Simulation summary

| crystal | space group | theory | remark | ΔEf [eV/atom] |
|---|---|---|---|---|
| rhombohedral Zn3PbMgS5 | R3m, #160 | rSCAN | doubtful: it includes the strain energy of another functional's geometry | -0.95 |
| ZrPtS2Se2 | P2/m | PET-MAD-S 1.6 (machine-learned potential) | doubtful: it includes the strain energy of another functional's geometry | -0.99 |